DFT (r2SCAN) run on diffusion of the Si vacancy along the coincidence interface of tetragonal MoSi2(110) with TiN(001), 6:12 lattice match, 1.7° rotation, strains of 2.7% and -3.8% in TiN (remark: this method missed its lab check; an idealized interface) finished: segregation energy of the defect from the MoSi2 lattice interior (negative = trapped at the boundary) = -2.03 eV
DFT (r2SCAN) run on diffusion of the Si self-interstitial along the (211) twin boundary in C11b MoSi2 (remark: not checked against measurements) finished: segregation energy of the defect from the MoSi2 lattice interior (negative = trapped at the boundary) = -3.97 eV
rev-vdW-DF2 run on diffusion of the Si vacancy along the coincidence interface of tetragonal MoSi2(110) with two sheets of graphene, cell matching 4:13, misorientation 13.9°, strain on graphene 2.1%/1.8% (remark: the same calculation in r2SCAN missed its lab check; an idealized interface) finished: segregation energy of the defect from the MoSi2 lattice interior (negative = trapped at the boundary) = -1.45 eV
DFT-PBEsol run on diffusion of the Si vacancy along the coincidence interface of tetragonal MoSi2(110) with Si-terminated 3C-SiC(111), 4:9 lattice match, 0.1° rotation, strains of -2% and -2.3% in SiC (remark: the same calculation in r2SCAN missed its lab check; an idealized interface) finished: segregation energy of the defect from the MoSi2 lattice interior (negative = trapped at the boundary) = -0.91 eV